Calculated properties

We ran binary-encounter-Bethe (BEB) theory on G0W0 levels//ωB97X-D3(BJ) on gaseous InMe(NCO) (name: (isocyanato)(methyl)indium) (remark: not checked against measurements) and found that its total electron-impact ionization cross section at 70 eV is 12.4 Å², its total electron-impact ionization cross section at 100 eV is 12.3 Å², its total electron-impact ionization cross section at 200 eV is 10.2 Å², its total electron-impact ionization cross section at 500 eV is 6.30 Å² and its total electron-impact ionization cross section at 1000 eV is 3.90 Å².
When gaseous V(SH)3 (name: tris(sulfanyl)vanadium) is calculated with binary-encounter-Bethe (BEB) theory on G0W0 levels//ωB97X-D3(BJ) (remark: not checked against measurements), the total electron-impact ionization cross section at 70 eV is 16.5 Å², the total electron-impact ionization cross section at 100 eV is 15.7 Å², the total electron-impact ionization cross section at 200 eV is 12.1 Å², the total electron-impact ionization cross section at 500 eV is 6.95 Å² and the total electron-impact ionization cross section at 1000 eV is 4.18 Å².
We ran binary-encounter-Bethe (BEB) theory on G0W0 levels//ωB97X-D3(BJ) on gaseous NEt3 (name: triethylamine) (remark: not checked against measurements) and found that its total electron-impact ionization cross section at 70 eV is 20.5 Å², its total electron-impact ionization cross section at 100 eV is 19.9 Å², its total electron-impact ionization cross section at 200 eV is 15.7 Å², its total electron-impact ionization cross section at 500 eV is 9.13 Å² and its total electron-impact ionization cross section at 1000 eV is 5.52 Å².
We ran binary-encounter-Bethe (BEB) theory on G0W0 levels//ωB97X-D3(BJ) on gaseous GeH3(NH2) (name: aminogermane) (remark: not checked against measurements) and found that its total electron-impact ionization cross section at 70 eV is 7.53 Å², its total electron-impact ionization cross section at 100 eV is 7.15 Å², its total electron-impact ionization cross section at 200 eV is 5.47 Å², its total electron-impact ionization cross section at 500 eV is 3.12 Å² and its total electron-impact ionization cross section at 1000 eV is 1.86 Å².
When gaseous Mo(O)MeCl (name: chloro(methyl)oxomolybdenum) is calculated with binary-encounter-Bethe (BEB) theory on G0W0 levels//ωB97X-D3(BJ) (remark: not checked against measurements), the total electron-impact ionization cross section at 70 eV is 13.1 Å², the total electron-impact ionization cross section at 100 eV is 12.8 Å², the total electron-impact ionization cross section at 200 eV is 10.3 Å², the total electron-impact ionization cross section at 500 eV is 6.09 Å² and the total electron-impact ionization cross section at 1000 eV is 3.70 Å².
When gaseous YOF (name: fluorooxoyttrium) is calculated with binary-encounter-Bethe (BEB) theory on G0W0 levels//ωB97X-D3(BJ) (remark: not checked against measurements), the total electron-impact ionization cross section at 70 eV is 8.44 Å², the total electron-impact ionization cross section at 100 eV is 8.47 Å², the total electron-impact ionization cross section at 200 eV is 7.11 Å², the total electron-impact ionization cross section at 500 eV is 4.39 Å² and the total electron-impact ionization cross section at 1000 eV is 2.71 Å².
We ran binary-encounter-Bethe (BEB) theory on G0W0 levels//ωB97X-D3(BJ) on gaseous IrBr4 (name: iridium tetrabromide) (remark: not checked against measurements; a ground state's spin is unsure) and found that its total electron-impact ionization cross section at 70 eV is 23.2 Å², its total electron-impact ionization cross section at 100 eV is 21.9 Å², its total electron-impact ionization cross section at 200 eV is 16.6 Å², its total electron-impact ionization cross section at 500 eV is 9.42 Å² and its total electron-impact ionization cross section at 1000 eV is 5.63 Å².
When gaseous Fe(CO)4(PF3) (name: tetracarbonyl(trifluorophosphine)iron) is calculated with binary-encounter-Bethe (BEB) theory on Hartree-Fock orbitals with an ωB97M-V threshold (remark: not checked against measurements; its ionization threshold is unsure), the total electron-impact ionization cross section at 70 eV is 16.1 Å², the total electron-impact ionization cross section at 100 eV is 17.3 Å², the total electron-impact ionization cross section at 200 eV is 15.8 Å², the total electron-impact ionization cross section at 500 eV is 10.4 Å² and the total electron-impact ionization cross section at 1000 eV is 6.64 Å².
When gaseous ZnS (name: zinc monosulfide) is calculated with binary-encounter-Bethe (BEB) theory on G0W0 levels//ωB97X-D3(BJ) (remark: not checked against measurements), the total electron-impact ionization cross section at 70 eV is 8.25 Å², the total electron-impact ionization cross section at 100 eV is 7.74 Å², the total electron-impact ionization cross section at 200 eV is 6.09 Å², the total electron-impact ionization cross section at 500 eV is 3.75 Å² and the total electron-impact ionization cross section at 1000 eV is 2.37 Å².
When gaseous PBr3 (name: phosphorus tribromide) is calculated with binary-encounter-Bethe (BEB) theory on G0W0 levels//ωB97X-D3(BJ) (remark: not checked against measurements), the total electron-impact ionization cross section at 70 eV is 16.2 Å², the total electron-impact ionization cross section at 100 eV is 15.0 Å², the total electron-impact ionization cross section at 200 eV is 11.1 Å², the total electron-impact ionization cross section at 500 eV is 6.17 Å² and the total electron-impact ionization cross section at 1000 eV is 3.65 Å².
We ran binary-encounter-Bethe (BEB) theory on G0W0 levels//ωB97X-D3(BJ) on gaseous GeFI (name: fluoroiodogermylene) (remark: not checked against measurements) and found that its total electron-impact ionization cross section at 70 eV is 9.82 Å², its total electron-impact ionization cross section at 100 eV is 9.23 Å², its total electron-impact ionization cross section at 200 eV is 7.04 Å², its total electron-impact ionization cross section at 500 eV is 4.04 Å² and its total electron-impact ionization cross section at 1000 eV is 2.43 Å².
We ran binary-encounter-Bethe (BEB) theory on G0W0 levels//ωB97X-D3(BJ) on gaseous Zr(CH2SiMe3)Cl3 (name: trichloro(trimethylsilylmethyl)zirconium) (remark: not checked against measurements) and found that its total electron-impact ionization cross section at 70 eV is 30.5 Å², its total electron-impact ionization cross section at 100 eV is 29.2 Å², its total electron-impact ionization cross section at 200 eV is 22.5 Å², its total electron-impact ionization cross section at 500 eV is 12.9 Å² and its total electron-impact ionization cross section at 1000 eV is 7.74 Å².
We ran binary-encounter-Bethe (BEB) theory on G0W0 levels//ωB97X-D3(BJ) on gaseous Zr(SiH3)(NMe2)3 (name: tris(dimethylamido)(silyl)zirconium) (remark: not checked against measurements) and found that its total electron-impact ionization cross section at 70 eV is 36.6 Å², its total electron-impact ionization cross section at 100 eV is 35.1 Å², its total electron-impact ionization cross section at 200 eV is 27.3 Å², its total electron-impact ionization cross section at 500 eV is 15.8 Å² and its total electron-impact ionization cross section at 1000 eV is 9.51 Å².
We ran binary-encounter-Bethe (BEB) theory on G0W0 levels//ωB97X-D3(BJ) on gaseous SnCp(OH) (name: (cyclopentadienyl)(hydroxo)tin) (remark: not checked against measurements) and found that its total electron-impact ionization cross section at 70 eV is 18.7 Å², its total electron-impact ionization cross section at 100 eV is 17.9 Å², its total electron-impact ionization cross section at 200 eV is 14.0 Å², its total electron-impact ionization cross section at 500 eV is 8.11 Å² and its total electron-impact ionization cross section at 1000 eV is 4.89 Å².
When gaseous AsHMe (name: hydrido(methyl)arsenic) is calculated with binary-encounter-Bethe (BEB) theory on G0W0 levels//ωB97X-D3(BJ) (remark: not checked against measurements), the total electron-impact ionization cross section at 70 eV is 7.96 Å², the total electron-impact ionization cross section at 100 eV is 7.41 Å², the total electron-impact ionization cross section at 200 eV is 5.52 Å², the total electron-impact ionization cross section at 500 eV is 3.08 Å² and the total electron-impact ionization cross section at 1000 eV is 1.83 Å².
When gaseous SnCpMe3 (name: (cyclopentadienyl)trimethyltin) is calculated with binary-encounter-Bethe (BEB) theory on G0W0 levels//ωB97X-D3(BJ) (remark: not checked against measurements), the total electron-impact ionization cross section at 70 eV is 26.8 Å², the total electron-impact ionization cross section at 100 eV is 25.5 Å², the total electron-impact ionization cross section at 200 eV is 19.7 Å², the total electron-impact ionization cross section at 500 eV is 11.3 Å² and the total electron-impact ionization cross section at 1000 eV is 6.76 Å².
When gaseous Al(allyl) (name: (allyl)aluminium) is calculated with binary-encounter-Bethe (BEB) theory on G0W0 levels//ωB97X-D3(BJ) (remark: not checked against measurements), the total electron-impact ionization cross section at 70 eV is 12.1 Å², the total electron-impact ionization cross section at 100 eV is 11.3 Å², the total electron-impact ionization cross section at 200 eV is 8.49 Å², the total electron-impact ionization cross section at 500 eV is 4.78 Å² and the total electron-impact ionization cross section at 1000 eV is 2.85 Å².
We ran binary-encounter-Bethe (BEB) theory on G0W0 levels//ωB97X-D3(BJ) on gaseous MoCl4I (name: tetrachloroiodomolybdenum) (remark: not checked against measurements) and found that its total electron-impact ionization cross section at 70 eV is 24.1 Å², its total electron-impact ionization cross section at 100 eV is 22.8 Å², its total electron-impact ionization cross section at 200 eV is 17.4 Å², its total electron-impact ionization cross section at 500 eV is 9.87 Å² and its total electron-impact ionization cross section at 1000 eV is 5.90 Å².
We ran binary-encounter-Bethe (BEB) theory on G0W0 levels//ωB97X-D3(BJ) on gaseous Mg(EtCp)(OH) (name: (ethylcyclopentadienyl)(hydroxo)magnesium) (remark: not checked against measurements) and found that its total electron-impact ionization cross section at 70 eV is 22.3 Å², its total electron-impact ionization cross section at 100 eV is 21.6 Å², its total electron-impact ionization cross section at 200 eV is 17.0 Å², its total electron-impact ionization cross section at 500 eV is 9.92 Å² and its total electron-impact ionization cross section at 1000 eV is 6.00 Å².
When gaseous CoI(CO) (name: carbonyliodocobalt) is calculated with binary-encounter-Bethe (BEB) theory on G0W0 levels//ωB97X-D3(BJ) (remark: not checked against measurements), the total electron-impact ionization cross section at 70 eV is 12.1 Å², the total electron-impact ionization cross section at 100 eV is 11.8 Å², the total electron-impact ionization cross section at 200 eV is 9.80 Å², the total electron-impact ionization cross section at 500 eV is 6.12 Å² and the total electron-impact ionization cross section at 1000 eV is 3.83 Å².
When gaseous AlCl2(NC4H8) (name: dichloro(pyrrolidino)aluminium) is calculated with binary-encounter-Bethe (BEB) theory on G0W0 levels//ωB97X-D3(BJ) (remark: not checked against measurements), the total electron-impact ionization cross section at 70 eV is 22.4 Å², the total electron-impact ionization cross section at 100 eV is 21.6 Å², the total electron-impact ionization cross section at 200 eV is 16.8 Å², the total electron-impact ionization cross section at 500 eV is 9.71 Å² and the total electron-impact ionization cross section at 1000 eV is 5.84 Å².
We ran binary-encounter-Bethe (BEB) theory on G0W0 levels//ωB97X-D3(BJ) on gaseous MoH(CO)3 (name: tricarbonylhydridomolybdenum) (remark: not checked against measurements) and found that its total electron-impact ionization cross section at 70 eV is 15.4 Å², its total electron-impact ionization cross section at 100 eV is 15.4 Å², its total electron-impact ionization cross section at 200 eV is 12.7 Å², its total electron-impact ionization cross section at 500 eV is 7.72 Å² and its total electron-impact ionization cross section at 1000 eV is 4.75 Å².
When gaseous C3H6 (name: propene) is calculated with binary-encounter-Bethe (BEB) theory on G0W0 levels//ωB97X-D3(BJ) (remark: not checked against measurements), the total electron-impact ionization cross section at 70 eV is 8.34 Å², the total electron-impact ionization cross section at 100 eV is 8.08 Å², the total electron-impact ionization cross section at 200 eV is 6.34 Å², the total electron-impact ionization cross section at 500 eV is 3.68 Å² and the total electron-impact ionization cross section at 1000 eV is 2.22 Å².
We ran binary-encounter-Bethe (BEB) theory on G0W0 levels//ωB97X-D3(BJ) on gaseous SiH2(CO) (name: carbonyldihydridosilicon) (remark: not checked against measurements) and found that its total electron-impact ionization cross section at 70 eV is 7.46 Å², its total electron-impact ionization cross section at 100 eV is 7.11 Å², its total electron-impact ionization cross section at 200 eV is 5.52 Å², its total electron-impact ionization cross section at 500 eV is 3.20 Å² and its total electron-impact ionization cross section at 1000 eV is 1.93 Å².